DFT-r2SCAN gives an O atom (bonded to 3 Ga; 2.92 Å from the defect) at an O vacancy (charge +2; the missing O was bonded to 1 In, 2 Ga and 1 Zn; nearest metals Ga at 2.1 Å, In at 2.2 Å, Ga at 2.3 Å, Zn at 2.4 Å and Ga at 3.6 Å) in amorphous phase of InGaZnO4 (270 K/ps quench) (remark: not checked against measurements; a learned potential made the glass; without the cell's charged background, about 0.2 eV higher per unit of positive charge; with the core hole its sign may differ) an initial-state oxygen 1s core-electron binding energy minus its mean value in the film without defects of 0.72 eV and an initial-state chemical shift of the O 1s XPS binding energy from the same atom's defect-free value of 0.53 eV.